Task: estimate the harmonic transition-state theory on r2SCAN+rVV10//rev-vdW-DF2 result for the reaction CH3* → CH2* + H* on Ru(10-15) precovered with 7.4 CH3 per nm² (1.35 nm² cell) (remark: the same calculation in rev-vdW-DF2 missed its lab check on clean surfaces' barriers).
Answer: log10 of the forward rate constant in s⁻¹ at 200 °C 9.6, log10 of the forward rate constant in s⁻¹ at 300 °C 10.2, log10 of the forward rate constant in s⁻¹ at 400 °C 10.6 and log10 of the site-normalized backward rate constant in s⁻¹ at unit coverages, 300 °C 6.8

Task: estimate the harmonic transition-state theory on RPBE//rev-vdW-DF2 result for the reaction IrO(hfac)* → IrO* + hfac* on Ir(100) (hfac: hexafluoroacetylacetonate) (remark: the saddle is mainly another motion than the bond's breaking).
Answer: log10 of the forward rate constant in s⁻¹ at 200 °C 9.8, log10 of the forward rate constant in s⁻¹ at 300 °C 10.4, log10 of the forward rate constant in s⁻¹ at 400 °C 10.8 and log10 of the site-normalized backward rate constant in s⁻¹ at unit coverages, 300 °C -2.9

Task: estimate the harmonic transition-state theory on rev-vdW-DF2 result for Al(CH3)3* → Al(CH3)2* + CH3* on the Al/Cu-terminated θ-CuAl2(101) surface (remark: this method missed its lab check on barriers; it probably has a faster way to split).
Answer: log10 of the forward rate constant in s⁻¹ at 200 °C 12.6, log10 of the forward rate constant in s⁻¹ at 300 °C 12.6, log10 of the forward rate constant in s⁻¹ at 400 °C 12.7, log10 of the site-normalized backward rate constant in s⁻¹ at unit coverages, 300 °C 8.5 and log10 of the reactive uptake coefficient per gas-surface collision at T = 300 °C 0.0

Task: estimate the harmonic transition-state theory on RPBE//rev-vdW-DF2 result for SiCl2OCH(CH3)2* dissociation to SiClOCH(CH3)2* and Cl* on C54-phase TiSi2(131) with mixed Si/Ti termination (indexed with a < b < c).
Answer: log10 of the forward rate constant in s⁻¹ at 200 °C 12.5, log10 of the forward rate constant in s⁻¹ at 300 °C 12.5, log10 of the forward rate constant in s⁻¹ at 400 °C 12.5 and log10 of the site-normalized backward rate constant in s⁻¹ at unit coverages, 300 °C 3.7

Task: estimate the harmonic transition-state theory on RPBE//rev-vdW-DF2 result for the reaction MoH2Cp2* → MoH2(cyclo[CCHCHCHCH])(Cp)* + H* on Mo(321) precovered with 10.8 O per nm² (A = 1.67 nm²) (remark: an adsorbate's ring lies on the surface, and has nearly left its metal; an adsorbed state may be short-lived; it may split as it lands; the barrier may be too low, as DFT didn't follow the whole path; the path may rise further; only an estimate, as no saddle converged; may be too fast, as any rise to the separated fragments isn't counted; the reactant is unbound in this method, so this means little).
Answer: log10 of the forward rate constant in s⁻¹ at 200 °C 9.7, log10 of the forward rate constant in s⁻¹ at 300 °C 10.2 and log10 of the forward rate constant in s⁻¹ at 400 °C 10.5

Task: estimate the harmonic transition-state theory on optB88-vdW//rev-vdW-DF2 result for the reaction Rh(acac)(cod)* + H* → Rh(cod)* + Hacac* on Rh(100) (Hacac: acetylacetone (enol), acac: acetylacetonate, cod: 1,5-cyclooctadiene) (remark: the same calculation in rev-vdW-DF2 missed its lab check on barriers; the saddle is only one stage's, and another may be higher; DFT didn't follow the whole path).
Answer: log10(k_f/s⁻¹) at 200 °C, per site at unit coverages 4.0, log10(k_f/s⁻¹) at 300 °C, per site at unit coverages 5.6, log10(k_f/s⁻¹) at 400 °C, per site at unit coverages 6.8 and log10 of the site-normalized backward rate constant in s⁻¹ at unit coverages, 300 °C 3.7

Q: What does harmonic transition-state theory on optB88-vdW//rev-vdW-DF2 give for the reaction Ti(CH3)Cl3* + H* → Ti(CH3)Cl2* + HCl* on Si/Ti-terminated Ti5Si3(0001) (remark: the same calculation in rev-vdW-DF2 missed its lab check on barriers; the program warned about an electronic state; probably too high; no saddle, and the path may rise further)?
A: The log10(k_f/s⁻¹) at 200 °C, per site at unit coverages is -22.7, the log10(k_f/s⁻¹) at 300 °C, per site at unit coverages is -16.4, the log10(k_f/s⁻¹) at 400 °C, per site at unit coverages is -12.0 and the log10 of the site-normalized backward rate constant in s⁻¹ at unit coverages, 300 °C is -2.2.

Task: estimate the harmonic transition-state theory on optB88-vdW//rev-vdW-DF2 result for the dissociation of adsorbed SiCl2CH2CHCH2 into adsorbed SiClCH2CHCH2 and Cl on the Co/Si-terminated CoSi2(110) surface (remark: the same calculation in rev-vdW-DF2 missed its lab check on barriers).
Answer: log10 of the forward rate constant in s⁻¹ at 200 °C 11.3, log10 of the forward rate constant in s⁻¹ at 300 °C 11.6 and log10 of the forward rate constant in s⁻¹ at 400 °C 11.7

Task: estimate the harmonic transition-state theory on r2SCAN+rVV10//rev-vdW-DF2 result for the elementary step HI* → H* + I* on the Si-terminated TaSi2(10-12) surface bearing 6.5 pre-adsorbed I per nm² (A = 1.53 nm²) (remark: the same calculation in rev-vdW-DF2 missed its lab check on clean surfaces' barriers; the surface itself rearranges; an adsorbed state may be short-lived; the barrier may be too high, as the path starts above the reactants' lowest state; the layer rearranges into a higher form than its reference, and a lower one may exist; the search may have missed a lower arrangement of the layer).
Answer: log10 of the forward rate constant in s⁻¹ at 200 °C -1.0, log10 of the forward rate constant in s⁻¹ at 300 °C 1.3 and log10 of the forward rate constant in s⁻¹ at 400 °C 2.9

Task: estimate the harmonic transition-state theory on rev-vdW-DF2 result for the elementary step MoO2Br2* → MoO2Br* + Br* on the Si termination of tetragonal MoSi2(112) at 5.6 nm⁻² I precoverage (A = 1.24 nm²) (remark: this method missed its lab check on clean surfaces' barriers; the surface itself rearranges; the layer rearranges into a higher form than its reference, and a lower one may exist; the search may have missed a lower arrangement of the layer; may be too fast, as any rise to the separated fragments isn't counted).
Answer: log10 of the forward rate constant in s⁻¹ at 200 °C -0.3, log10 of the forward rate constant in s⁻¹ at 300 °C 2.0, log10 of the forward rate constant in s⁻¹ at 400 °C 3.6 and log10 of the unblocked reaction probability per gas-surface encounter at 300 °C (no blocking by the layer) 0.0

Q: What does harmonic transition-state theory on optB88-vdW//rev-vdW-DF2 give for the reaction Ni(iPr-amd)2* → Ni(iPr-amd)* + iPr-amd* on Al-terminated NiAl(100) (iPr-amd: N,N'-diisopropylacetamidinate) (remark: the same calculation in rev-vdW-DF2 missed its lab check on barriers; an adsorbed state has a lower form, perhaps behind a barrier; the path may rise further; only an estimate, as no saddle converged)?
A: The log10 of the forward rate constant in s⁻¹ at 200 °C is 8.1, the log10 of the forward rate constant in s⁻¹ at 300 °C is 8.8 and the log10 of the forward rate constant in s⁻¹ at 400 °C is 9.3.

Q: What does harmonic transition-state theory on optB88-vdW//rev-vdW-DF2 give for the dissociation of adsorbed SiH2I into adsorbed SiHI and adsorbed H on the Si-terminated (021) surface of ZrSi2 (c < a < b setting) (remark: the same calculation in rev-vdW-DF2 missed its lab check on barriers; a pose with a barely broken bond is lower)?
A: The log10 of the forward rate constant in s⁻¹ at 200 °C is 7.2, the log10 of the forward rate constant in s⁻¹ at 300 °C is 8.2 and the log10 of the forward rate constant in s⁻¹ at 400 °C is 8.9.

Q: What does harmonic transition-state theory on r2SCAN+rVV10//rev-vdW-DF2 give for the reaction CoH(PF3)4* → Co(PF3)4* + H* on Co/Si-terminated CoSi(100) precovered with 2.6 N(CH3)2 per nm² (1.56 nm² cell) (remark: the same calculation in rev-vdW-DF2 missed its lab check on clean surfaces' barriers; it may split as it lands; the slab's lower magnetic state isn't used; may be too fast, as any rise to the separated fragments isn't counted)?
A: The log10 of the forward rate constant in s⁻¹ at 200 °C is 9.5, the log10 of the forward rate constant in s⁻¹ at 300 °C is 10.1 and the log10 of the forward rate constant in s⁻¹ at 400 °C is 10.6.

Q: What does harmonic transition-state theory on rev-vdW-DF2 give for SiF4* → SiF3* + F* on Si-terminated IrSi(011) (b < a < c) with 15.3 Si nm⁻² preadsorbed (A = 1.57 nm²) (remark: this method missed its lab check on clean surfaces' barriers; the surface itself rearranges; the layer is metastable; DFT didn't follow the whole path)?
A: The log10 of the forward rate constant in s⁻¹ at 200 °C is 4.7, the log10 of the forward rate constant in s⁻¹ at 300 °C is 5.9, the log10 of the forward rate constant in s⁻¹ at 400 °C is 6.7, the log10 of the site-normalized backward rate constant in s⁻¹ at unit coverages, 300 °C is -4.9 and the log10 of the reactive uptake coefficient per gas-surface collision at T = 300 °C is -7.1.

Task: estimate the harmonic transition-state theory on RPBE//rev-vdW-DF2 result for Hf(NH2)(HF)F3* → Hf(NH2)F3* + HF* on Hf/N-terminated HfN(100) (remark: freeing the products takes more than this barrier; a reactant or product has no intact minimum).
Answer: log10 of the forward rate constant in s⁻¹ at 200 °C 11.6, log10 of the forward rate constant in s⁻¹ at 300 °C 11.8 and log10 of the forward rate constant in s⁻¹ at 400 °C 12.0

Q: What does harmonic transition-state theory on optB88-vdW//rev-vdW-DF2 give for the reaction C2* → 2 C* on Al-terminated D023-ZrAl3(110) (remark: the same calculation in rev-vdW-DF2 missed its lab check on barriers)?
A: The log10 of the forward rate constant in s⁻¹ at 200 °C is -3.0, the log10 of the forward rate constant in s⁻¹ at 300 °C is -0.2, the log10 of the forward rate constant in s⁻¹ at 400 °C is 1.7 and the log10 of the site-normalized backward rate constant in s⁻¹ at unit coverages, 300 °C is 1.2.

Q: What does harmonic transition-state theory on r2SCAN+rVV10//rev-vdW-DF2 give for the reaction SiH3CH3* → CH3* + SiH3* on Ni-terminated δ-Ni2Si(100) (axes b < a < c) precovered with 2.9 CH2CHCH2 per nm² (A = 1.05 nm²) (remark: the same calculation in rev-vdW-DF2 missed its lab check on clean surfaces' barriers; the layer rearranges into a higher form than its reference, and a lower one may exist; the barrier may be too high, as the path starts above the reactants' lowest state; an earlier saddle may be higher)?
A: The log10 of the forward rate constant in s⁻¹ at 200 °C is -2.6, the log10 of the forward rate constant in s⁻¹ at 300 °C is 0.1, the log10 of the forward rate constant in s⁻¹ at 400 °C is 1.9 and the log10 of the site-normalized backward rate constant in s⁻¹ at unit coverages, 300 °C is 2.9.

Task: estimate the harmonic transition-state theory on RPBE//rev-vdW-DF2 result for the reaction SiN(C(CH3)(NCH3))(CH3)* → Me-amd* + Si* on Ni/Si-terminated NiSi(010) (axes b < a < c) (Me-amd: N,N'-dimethylacetamidinate).
Answer: log10 of the forward rate constant in s⁻¹ at 200 °C 6.7, log10 of the forward rate constant in s⁻¹ at 300 °C 7.7, log10 of the forward rate constant in s⁻¹ at 400 °C 8.4 and log10 of the site-normalized backward rate constant in s⁻¹ at unit coverages, 300 °C 5.4

Task: estimate the harmonic transition-state theory on rev-vdW-DF2 result for the decomposition of RhCl3* to RhCl2* + Cl* over Al/Rh-terminated RhAl(110) in the presence of coadsorbed CH3CH(CH2)CH3 (3.0 nm⁻²) (A = 1.01 nm²) (remark: this method missed its lab check on clean surfaces' barriers; the layer rearranges into a higher form than its reference, and a lower one may exist; an adsorbed state may be short-lived; it may split as it lands; may be too fast, as any rise to the separated fragments isn't counted).
Answer: log10 of the forward rate constant in s⁻¹ at 200 °C 10.8, log10 of the forward rate constant in s⁻¹ at 300 °C 11.2 and log10 of the forward rate constant in s⁻¹ at 400 °C 11.4

Task: estimate the harmonic transition-state theory on RPBE//rev-vdW-DF2 result for SiH2I2* dissociation to SiHI2* + H* on the Si-terminated (011) surface of MnP-type RhSi, axes ordered b < a < c, with a precoverage of 12.6 Si per nm² (A = 1.58 nm²) (remark: the search may have missed a lower arrangement of the layer; the reactant is unbound in this method, so this means little).
Answer: log10 of the forward rate constant in s⁻¹ at 200 °C 7.9, log10 of the forward rate constant in s⁻¹ at 300 °C 8.7 and log10 of the forward rate constant in s⁻¹ at 400 °C 9.3

Task: estimate the harmonic transition-state theory on rev-vdW-DF2 result for dissociation of adsorbed CHCC into CCC* and H* on Si-terminated Mo5Si3(110) (remark: this method missed its lab check on barriers).
Answer: log10 of the forward rate constant in s⁻¹ at 200 °C 2.9, log10 of the forward rate constant in s⁻¹ at 300 °C 4.7, log10 of the forward rate constant in s⁻¹ at 400 °C 6.0 and log10 of the site-normalized backward rate constant in s⁻¹ at unit coverages, 300 °C 3.4

Q: What does harmonic transition-state theory on optB88-vdW//rev-vdW-DF2 give for the reaction Si2H6* → 2 SiH3* on Si-terminated Mo3Si(110) precovered with 8.9 Si per nm² (1.35 nm² cell) (remark: the same calculation in rev-vdW-DF2 missed its lab check on clean surfaces' barriers)?
A: The log10 of the forward rate constant in s⁻¹ at 200 °C is 2.3, the log10 of the forward rate constant in s⁻¹ at 300 °C is 3.8, the log10 of the forward rate constant in s⁻¹ at 400 °C is 5.0, the log10 of the site-normalized backward rate constant in s⁻¹ at unit coverages, 300 °C is -4.8 and the log10 of the reactive uptake coefficient per gas-surface collision at T = 300 °C is -6.5.

Q: What does harmonic transition-state theory on RPBE//rev-vdW-DF2 give for breakdown of CCHCH2CHCCHCHCO already adsorbed on platinum (111) into CHCHCCHCH2CHC* and CO*?
A: The log10 of the forward rate constant in s⁻¹ at 200 °C is 6.9, the log10 of the forward rate constant in s⁻¹ at 300 °C is 8.1, the log10 of the forward rate constant in s⁻¹ at 400 °C is 9.0 and the log10 of the site-normalized backward rate constant in s⁻¹ at unit coverages, 300 °C is 2.0.

Q: What does harmonic transition-state theory on optB88-vdW//rev-vdW-DF2 give for the SiH3CH3* → SiH2CH3* + H* elementary reaction on Si-terminated PtSi ((011) facet, axes b < a < c) with an Pt precoverage of 17.7 per nm² (A = 1.58 nm²) (remark: the same calculation in rev-vdW-DF2 missed its lab check on clean surfaces' barriers; an adsorbed state may be short-lived; it may split as it lands; no saddle was found on the path)?
A: The log10 of the forward rate constant in s⁻¹ at 200 °C is 13.0, the log10 of the forward rate constant in s⁻¹ at 300 °C is 13.1 and the log10 of the forward rate constant in s⁻¹ at 400 °C is 13.1.